With HSE06 hybrid DFT, we obtain for tetragonal Ni4MnGe6 (space group I-42m, tetragonal) a net magnetic moment of 0.42 μB per atom.

With DFT (PBEsol), we obtain for a slab cut parallel to the (001) plane of MnAsSe (about 8 Å thick (on the ordered crystal's own axes), with Sb for the outermost As) a net magnetic moment of 0.64 μB per atom.